First-principles data

AgLiS (Cmcm), (100) surface, 9.0 Å film
functional: LDA
calculated energy band gap: 2.0 eV

chalcopyrite silver gallium sulfide, (110) surface, 8.2 Å thick
functional: rev-vdW-DF2
calculated energy band gap: 1.5 eV
experiment: bulk AgGaS2 (I-42d): band gap 2.7 eV (300 K, thermal gap)